Calculated properties

Y₂NiRu (Fm3̄m) | DFT-r2SCAN | ΔE_f -0.3 eV/atom
Rb₃Y₃SnSe₈ (R3̄m) | r2SCAN+rVV10 | ΔE_f -1.7 eV/atom
CaMg₃₀SnO₃₂ (P4/mmm) | DFT-r2SCAN | ΔE_f -2.9 eV/atom
Sc5Co4Ag (P4/mmm) | DFT-r2SCAN | ΔE_f -0.3 eV/atom